Simulation summary

MoWTl2O8 (space group Immm) by LAK -> density of states within about 0.4 eV of the Fermi energy 0.279 states/eV per atom
PdAu7Ag4 (space group P-1), neutral vacancy on the gold sublattice (site 3 of 4), 24-atom host supercell by DFT-r2SCAN -> density of states within about 0.4 eV of the Fermi energy 0.278 states/eV per atom
ScAg2Sb (space group P4/mmm), substitutional hafnium on the scandium site, 1/8 substitution by r2SCAN-L -> density of states within about 0.4 eV of the Fermi energy 0.314 states/eV per atom
La6GeSe5 (space group C2/m) by r2SCAN+SOC -> density of states within about 0.4 eV of the Fermi energy 0.497 states/eV per atom
Nb4VGe3 (space group I4/mcm) by DFT-HSE06 -> density of states within about 0.4 eV of the Fermi energy 0.419 states/eV per atom
ZrRhCuSi2 (space group I-4m2) by rMS-RPBEl -> density of states within about 0.4 eV of the Fermi energy 0.477 states/eV per atom
CoNi7Si2Ge2 (space group Pm), substitutional aluminum on the silicon site (next to 10 Ni), 1/4 substitution by DFT (LDA) -> density of states within about 0.4 eV of the Fermi energy 0.482 states/eV per atom
TaAu4 (space group I4/mmm) by r2SCAN+D3(BJ) -> density of states within about 0.4 eV of the Fermi energy 0.421 states/eV per atom
AuAl (space group P4/nmm), neutral vacancy on the aluminum sublattice, 32-atom host supercell by DFT-r2SCAN -> density of states within about 0.4 eV of the Fermi energy 0.211 states/eV per atom
CaMg2Au2 (space group I4/mmm), substitutional lithium on the magnesium site, 1/10 substitution by DFT-HSE06 -> density of states within about 0.4 eV of the Fermi energy 0.356 states/eV per atom
inverse Heusler Fe2NiGa, neutral iron antisite on the gallium site, 32-atom host supercell by optB86b-vdW -> density of states within about 0.4 eV of the Fermi energy 0.747 states/eV per atom, degree of spin polarisation around EF -30.39 %, M_tot per cell 41.28 μ_B, maximum local spin moment 2.675 μ_B
Pt6CuSb (space group P4/mmm) by DFT-r2SCAN -> density of states within about 0.4 eV of the Fermi energy 0.704 states/eV per atom